Simulation summary

At the PBE0-D3(BJ) level, gaseous Si(allyl)Me3 shows an electric dipole moment of 0.72 D, an ε$_{HOMO}$ of -6.84 eV, a theoretical HOMO-LUMO energy gap of 6.59 eV, a zero-point vibrational energy (ZPVE) of 475.6 kJ/mol, an entropy at 298 K and standard pressure of 428 J/(mol K) and a harmonic frequency of the mode with the highest IR intensity of 870 cm^-1. According to PBE0-D3(BJ)//ωB97X-D3(BJ), the gas-phase ion-pair formation e⁻ + InMe2(OPh) → InMe2⁺ + OPh⁻ + e⁻ (remark: not checked against measurements) has a thermochemical onset at 0 K of 6.40 eV. At the HSE06 on r²SCAN+rVV10 geometries level, Hf$_{0.5}$Zr$_{0.5}$O$_{2}$:Nb,N (antipolar Pbca, Nb = 12.5% of cations, N = 6.25% of anions) (zero pressure, one Hf$_{14}$Zr$_{14}$Nb$_{4}$O$_{60}$N$_{4}$ SQS) (remark: not checked against measurements) shows a theoretical band gap E$_{g}$ (counting any defect levels) of 3.71 eV. According to transition-state theory with Eckart tunneling on PW6B95-D3(BJ)//ωB97X-D3(BJ), the vapor-phase ligand metathesis of ReF$_{6}$ with Al(CH$_{3}$)$_{3}$ giving Re(CH$_{3}$)F$_{5}$ and Al(CH$_{3}$)$_{2}$F (remark: not checked against measurements; strong spin-orbit coupling is left out) has a log₁₀[k$_{∞}$(100 °C)/(cm³ molec⁻¹ s⁻¹)] of -17.0, a log₁₀[k$_{∞}$(200 °C)/(cm³ molec⁻¹ s⁻¹)] of -16.6, a log₁₀[k$_{∞}$(300 °C)/(cm³ molec⁻¹ s⁻¹)] of -16.2 and a log₁₀[k$_{∞}$(400 °C)/(cm³ molec⁻¹ s⁻¹)] of -16.0. At the r2SCAN level, a Zn atom (bonded to 3 O; to 4 O without the defect; 2.32 Å from the defect) at an O vacancy holding two H (charge +2; as one H on metal and a hydroxyl; the missing O was bonded to 4 Zn; nearest metals Zn at 2.0 Å, Zn at 2.3 Å, Zn at 2.3 Å, Zn at 2.3 Å and Zn at 3.5 Å) in amorphous oxide with a metal composition of In:Ga:Zn = 1:1:4 (remark: such values missed their lab check; a learned potential made the glass) shows a ⁶⁷Zn quadrupole coupling constant (C_Q) of 55.6 MHz and an EFG asymmetry parameter η of 0.24. According to PBEsol on r²SCAN+rVV10 geometries, an unsupported (112) nanosheet comprising 8 cationic layers of t-HfO$_{2}$ (P42/nmc) (indexing cell: 3.6 × 3.6 × 5.2 Å, adsorbates: none) (remark: not checked against measurements; it may have no barrier to the lower form; only metastable) has a γ$_{surf}$ (mean of both faces) of 1.70 J/m^2, an excess energy over the monoclinic bulk crystal (space group P21/c) of 618.1 meV per cation and an absolute vacuum-level difference between the two surfaces of 0.02 eV. At the r²SCAN+rVV10 level, a free-standing (101) film of 5 cation layers cut from tetragonal (P42/nmc) ZrO2 (indexed on a 3.6 × 3.6 × 5.2 Å cell, with 4 × (O replaced by 2 F) on each face per 45 Å² cell) (remark: not checked against measurements; it may have no barrier to the lower form; only metastable) shows a magnitude of the in-plane cation off-centering relative to the anions at the slab center of 0.037 Å and a magnitude of the cation off-centring relative to the anions, perpendicular to the surface, at the centre of the film of 0.000 Å. According to PBEsol on r²SCAN geometries, Ir on Al's site in Al3Sc [Pm-3m] (rich limits set by the pure elements or spontaneous vacancies, ignoring other compounds) (remark: not checked against measurements) has an E$_{sol}$(Ir), Al-rich, μ_Ir = E$_{bulk}$(Ir) of -1.15 eV and an E$_{sol}$(Ir), Sc-rich, μ_Ir = E$_{bulk}$(Ir) of -1.78 eV. At the scalar-relativistic PBE0 level, a pair of neutral La and Bi atoms in vacuum (state: lowest found, energy reference: free atoms) (remark: not checked against measurements) shows an E$_{int}$ at R = 0.9 Å of 614.2 eV, an E$_{int}$ at R = 1 Å of 394.5 eV and an E$_{int}$ at R = 1.1 Å of 259.5 eV. At the PBE0-D3(BJ) on r²SCAN+rVV10 geometries level, the reaction Si-Si + HF → Si-F + H-Si of one molecule with one Si-Si bond in amorphous SiO_x network with stoichiometry x = 1.5 (represented by Si$_{44}$O$_{66}$) (selected typical bond: 2.32 Å, target Si coordination: 3 O and 1 Si, leaving Si coordination: 2 O and 2 Si, angles to the bond at the leaving atom: 97°, 109°, 130°) (remark: the glass is a bond-switching model) shows a theoretical E$_{g}$ (Γ point, unreacted cell without the molecule) of 5.01 eV, a theoretical HOMO–LUMO gap of the reactant-complex cell at Γ of 4.95 eV and a theoretical Γ–Γ gap of the periodic cell in the product configuration of 5.10 eV. According to rev-vdW-DF2, SiI$_{3}$N(C(CH$_{3}$)(NCH(CH$_{3}$)$_{2}$))(CH(CH$_{3}$)$_{2}$) adsorbed on the mixed Ni/Si termination of NiSi(111) (remark: a lower, chelated state may have been missed) has a smallest bond length between N of the adsorbate and Si of the surface of 1.99 Å, a d$_{max}$(C-C) within the adsorbate of 1.53 Å, a max. C-N bond length (adsorbate) of 1.52 Å, a N-Si bond length of the adsorbed species of 1.73 Å and a max. Si-I bond length (adsorbate) of 2.47 Å. According to r²SCAN+rVV10, Ir(111) with adsorbed H$_{2}$O$_{2}$ and no other surface species or termination layer (adsorbed as the whole molecule, 0.98 per square nanometre) (remark: at best metastable, as a reacted form is lower in r2SCAN+rVV10) has a q$_{ads}$ (Bader, net) of 0.02 e and an adsorbate-induced work function change of -0.12 eV.